Computed values

[HSE06 ΔSCF on r2SCAN+rVV10 geometries] pristine β-Si₃N₄(10-10), Cl atom (bonded to Si of the surface) of reacted SiMe3Cl (split into C3H9Si (on N) and Cl (on Si)), adsorbed at an areal density of 0.76/nm² (remark: its lab check passed, but had no case like this; other products may be lower): Cl 2p3/2 BE (vs. E_vac of the adsorbate-free surface, one-point calibration to experiment) = 205.38 eV
[HSE06 at r2SCAN's lattice] 4H-carborundum, Mg_Si center, 4H polytype, charge +1, C3v symmetry, local vibrational mode: the 2nd highest of 3, mostly of atoms other than the defect's Mg, degenerate, in a phonon gap (remark: its lab check passed, but had no case like this): vibrational frequency in the harmonic approximation = 649 1/cm
[PBE0-D3(BJ)//ωB97X-D3(BJ)] the gas-phase abstraction Zn(CH3)2 + Cl → Zn(CH2)(CH3) + HCl: ΔHr(T = 298 K) = -15.3 kJ/mol
[TASK] interstitial H near the interface of HfSiO4 on Si(001), 0.2 Å into the amorphous HfSiO4 from interface 1, the upper (001) face of Si against HfSiO4, bonded to 1 Si at charge +1, bonded to 1 Si at charge -1 (remark: one site in one model; one charge is only metastable; its rebonding leaves an atom further out short of a bond; not converged with the cell's size; the same calculation in HSE06 missed its lab check): Et − Ev (+1/0), Si = 1.91 eV
[harmonic transition-state theory on rev-vdW-DF2] scission of surface-bound RhCl(CO) into surface-bound RhCl and CO on Rh(100) (remark: this method missed its lab check on barriers): log10 of the forward rate coefficient in s⁻¹ at 200 °C = 8.7, log10 of the forward rate coefficient in s⁻¹ at 300 °C = 9.5, log10 of the forward rate coefficient in s⁻¹ at 400 °C = 10.0, base-10 logarithm of the per-site reverse rate constant in s⁻¹ at 300 °C and unit coverages = 10.0
[rev-vdW-DF2] Al–CH₃CH(CH₂)CH₃ bond scission in Al(CH₃CH(CH₂)CH₃)3* giving Al(CH₃CH(CH₂)CH₃)2* + CH₃CH(CH₂)CH₃* on Al-terminated NiAl(100): r(Al···C) of the scissile bond in the transition structure = 2.56 angstrom, rigid-slab imaginary frequency at the first-order saddle point, given as a positive number = 37 1/cm, ZPE difference between transition state and initial state = 0.00 eV
[RPBE on rescaled PBEsol geometries] wolfram (W) (space group Im-3m, cubic), solute element Ru at the (110)-oriented free surface, surface: vicinal (5 4 -1) (no reconstruction), step-edge direction: [1-11], terrace width: 11.6 Å, coverage: 1 Ru per 8.2 Å of step (remark: the same calculation in r2SCAN+rVV10 missed its lab check): step binding energy (most stable step site vs. most stable terrace site, positive if the step is favored) = 0.38 eV, change in step energy per unit length on moving Ru from the terrace to the step = -46 meV/Å, log10 of the step-to-terrace site occupancy ratio (most stable site of each, dilute Boltzmann estimate at 25 °C) = 6.4, log10 of the step-to-terrace site occupancy ratio (most stable site of each, dilute Boltzmann estimate at 200 °C) = 4.1, log10 of the step-to-terrace site occupancy ratio (most stable site of each, dilute Boltzmann estimate at 400 °C) = 2.9
[LDA] tetragonal (P42/nmc) ZrO₂ co-doped with 3.12 at.% Zn and 3.12 at.% Mo (cation basis), zero pressure, one Zr₃₀ZnMoO₆₄ SQS (remark: the same calculation in r2SCAN+rVV10 missed its lab check): total energy difference with respect to the polar Pca2_1 polymorph = -4.1 meV per formula unit